{"formula": "MgSc2CSn", "sg": "P4/mmm", "xc": "SevenNet-0 (machine-learned potential)", "remark": "without LO-TO splitting", "ω_max(Γ) [cm⁻¹]": 416}
{"formula": "BiCdSrF", "sg": "P4/nmm", "case": "-2% uniaxial strain along [110]", "xc": "r2SCAN+D3(BJ)-ATM", "strain energy [meV/atom]": 1.433, "uniaxial stress (+ tensile, − compressive) [GPa]": -0.957}
{"formula": "MgScCo3Ni", "sg": "R3m", "xc": "DFT-r2SCAN", "calculated bandgap energy [eV]": 0.00}
{"formula": "CoLaH6", "sg": "R-3m", "case": "-1.5% biaxial strain in the (0001) plane", "xc": "DFT-r2SCAN", "εs": 23.4}
{"formula": "SnSi9", "sg": "I-4", "xc": "DFT-PBEsol", "cell volume per atom [Å3/atom]": 21.2}
{"formula": "WZrHfC2", "sg": "R3m", "xc": "DFT-PBEsol", "cell volume per atom [Å3/atom]": 13.4}
{"formula": "SnPt6Sb", "sg": "Fm-3m", "xc": "PET-OMat-S (machine-learned potential)", "frequency of the lowest Γ-point optical mode (negative values denote imaginary frequencies) [cm⁻¹]": -43.76}
{"formula": "SnIn3Ba2", "sg": "Cm", "xc": "DFT-PBEsol", "bulk elastic modulus [GPa]": 37}